First-principles data

compound  case  theory  remark  result
monolayer GaSe on a polar monolayer of α-In2Se3-type Al2Se3  1×1 on 1×1 cells, the polar layer strained to fit, the polar layer's dipole towards GaSe, which lies on its fourfold side  rev-vdW-DF2 with spin-orbit coupling  not checked against measurements  valence band edge Ev at the zone centre relative to the vacuum above the top surface -4.972 eV; layer 1 contribution to the VBM (layers counted from the bottom) 100 %; layer 2 contribution to the VBM (layers counted from the bottom) 0.00 %; Γ-point CB edge position vs. top vacuum level -4.115 eV; fraction of the CBM state localized on layer 1 from the bottom 10 %; fraction of the CBM state localized on layer 2 from the bottom 90 %
ZrSe2 monolayer supported on a polar α-In2Se3-like Al2Se3 monolayer  1×1/1×1 interface, polar sheet strained to commensurability, its P toward ZrSe2, contact on its CN = 4 side  r²SCAN+rVV10  not checked against measurements; rough, as the gap is nearly or fully closed  VBM vs. upper vacuum level (at 0.25 of Γ→M) -5.189 eV; layer 1 contribution to the VBM (layers counted from the bottom) 100 %; layer 2 contribution to the VBM (layers counted from the bottom) 0.00 %; conduction band edge at M with respect to the vacuum level above the slab -5.177 eV; fraction of the CBM state localized on layer 1 from the bottom 1 %; fraction of the CBM state localized on layer 2 from the bottom 99 %
AP-AlSe/SnS2 with GaSe-type AlSe above SnS2, AbC AccA stacking  site letters run upward, cations lowercase and anions uppercase, layers constrained to equal in-plane lattice constants  rev-vdW-DF2 with spin-orbit coupling  not checked against measurements  VBM relative to the vacuum level above (at 0.31 of the way from Γ to K) -5.991 eV; layer 1 contribution to the VBM (layers counted from the bottom) 10 %; layer 2 contribution to the VBM (layers counted from the bottom) 90 %; conduction band edge at M with respect to the vacuum level above the slab -5.337 eV; fraction of the CBM state localized on layer 1 from the bottom 97 %; fraction of the CBM state localized on layer 2 from the bottom 3 %
SnSe2-supported ZrSSe layer (Se-Zr-S upward) in AbC AcB registry  site letters run upward, cations lowercase and anions uppercase, layers constrained to equal in-plane lattice constants  HSE06 on r²SCAN+rVV10 geometries  not checked against measurements  VBM vs. upper vacuum level (at 0.24 of Γ→M) -6.313 eV; layer 1 contribution to the VBM (layers counted from the bottom) 99 %; layer 2 contribution to the VBM (layers counted from the bottom) 1 %; conduction band edge at M with respect to the vacuum level above the slab -4.985 eV; fraction of the CBM state localized on layer 1 from the bottom 43 %; fraction of the CBM state localized on layer 2 from the bottom 57 %